Simulation summary

## triclinic AgCuGeS2Te [P1]
SG4 results
mixing enthalpy with respect to Imm2 Ag2GeS2Te and Imm2 Cu2GeS2Te: -1.931 meV per atom